First-principles data

formula & space group & system & method & remark & result \\
\hline
Zr2Al & I4/mcm, #140 & - & RPBE + Boltzmann transport & the same calculation in r2SCAN missed its lab check; the mean free path is too short for Boltzmann transport to be reliable & electron-phonon resistivity at 373 K along [100] 77.6 μΩ·cm; c-axis phonon-limited resistivity at 373 K 46.5 μΩ·cm; orientationally averaged phonon-limited resistivity at 373 K 63.4 μΩ·cm \\
bare RuAl(110) surface & - & C atom (bonded to 2 H, N and C; one of 2 alike) of intact adsorbed HNEt2, surface coverage 1.00 nm⁻² & PBEsol ΔSCF on r2SCAN+rVV10 geometries & its lab check passed, but had no case like this; the hole is probably overscreened in this small cell & C 1s core-level binding energy relative to EF (calibrated against one experimental peak) 286.18 eV \\
silicon-rich hydrogenated amorphous silicon nitride (SiN:H) with 13% H (modelled as Si52N56H16) & - & reaction Si-N + NH3 → Si-NH2 + H-N of one molecule with one Si-N bond, at one 1.71 Å bond picked as typical, with the attacked Si bonded to 1 H and 3 N, and the leaving N to 3 Si at angles of 115° and 118° to the bond, at the transition state & r2SCAN+rVV10 & the glass is a bond-switching model; the attacked bond doesn't fully break & imaginary vibrational frequency with the remaining glass atoms frozen 988 cm^-1; r(Si_attacked–N_leaving) 1.87 Å; distance between the attacked Si and the N of the molecule 1.89 Å; distance d(N–H) between the molecule's N and the H being transferred 1.45 Å; d(N_leaving–H_transferred) 1.15 Å \\
2H-WS2 (P63/mmc) with Cl on 6.25% of the S sites (2.3×10²¹ cm⁻³) & - & bulk layered crystal, periodic array of neutral dopants, at the undoped r2SCAN+rVV10 lattice, no spin-orbit coupling & HSE06 on r2SCAN+rVV10 geometries & not checked against measurements & EF − EC (rigid-band approximation, undoped host at the same electron concentration) 0.273 eV; N(EF) of the undoped host with rigid bands filled to the same electron concentration 1.5e+22 per eV per cm³ \\
amorphous Si3N4, surface groups: 4.3 NH2/nm² + 4.3 NH/nm² & - & HfCl4 adsorbed on a full inhibitor layer of dichlorodimethylsilane (bound by SiMe2Cl2 + H* → SiC2H6Cl* + HCl; 2.6 per nm²), 1.16 nm² surface unit cell, gas-phase pressure of 10 Pa & transition-state theory on optB88-vdW//r2SCAN+rVV10 & not checked against measurements; one patch of a glass that a learned potential made; the slab has a lower form; with estimated vibrations & log10 θeq of the intact molecule at 250 °C, neglecting reactions -8.3 \\
vacuum-separated HfO2 (011) slab containing 4 cation planes and constructed from the non-centrosymmetric orthorhombic structure (space group Pca2_1) & - & polar axis ∥ c, 1×2 cell (74 Å²), 1 O²⁻ per cell adsorbed on the (+) face and as many removed from the (−) face, signs from as-cut P & r2SCAN+rVV10 & not checked against measurements; the film left that phase as it relaxed, and what it became depends on the search & surface excess energy per unit area relative to the parent crystal, averaged over both sides 1.841 J/m^2; energy with respect to the bulk monoclinic (P21/c) phase 1111.9 meV per cation; energy change relative to the bare film per pair of surface charges added (negative = favorable) -2.632 eV; vacuum level offset ΔE_vac (positive polar face minus negative polar face) 0.80 eV \\
surface reaction Ti(NH2)(HI)_ads → Ti(NH2)_ads + HI_ads at the N/Ti-terminated (100) surface of TiN & - & - & optB88-vdW//rev-vdW-DF2 & the same calculation in rev-vdW-DF2 missed its lab check; the top lies below the separated reactants or products & activation energy from the adsorbed reactant 0.55 eV \\
YRuB2 & Pnma, #62 & r2SCAN cell and atomic positions, with c > a > b & PBEsol & - & Sharvin conductance per unit area through the (111) plane 0.369 ×10¹⁵ S/m² \\